Task: estimate the GGA-PBEsol result for NbTaC (space group Pnma).
Answer: V/N 13.7 A^3/atom

Q: What does a learned potential, on slabs that it relaxed and DFT didn't give for InCsAs (space group Immm)?
A: The area-weighted surface energy of the Wulff shape (MLIP-relaxed slabs, no DFT relaxation) is 0.32 J m⁻², the percentage area of the dominant form in the equilibrium habit, from slabs optimised with a machine-learned interatomic potential and not DFT is 40 %, the flatness of the equilibrium crystal shape from slabs relaxed with a machine-learning potential rather than DFT is 1.63, the elongation of the equilibrium crystal shape from slabs relaxed with a machine-learned potential rather than DFT is 1.33 and the equilibrium morphology sphericity (slabs optimised by ML potential, not by DFT) is 0.86.

Task: estimate the GGA-PBEsol result for YbAl26B54 (space group P6/mmm).
Answer: heat of formation -0.09 eV atom⁻¹

Task: estimate the r²SCAN result for a (100)-oriented Tm$_3$NdS$_6$ surface (space group P2$_1$/m).
Answer: surface energy σ 0.87 J m⁻²